DFT results

Within HISS, L11 PdAg (space group R-3m, #166) is found to have a mean atomic volume of 16.2 A^3/atom.
monoclinic WTi3Si3Ge (space group Pm, #6) was studied in DFT (PBEsol), where its mean atomic volume equals 14.8 A^3/atom.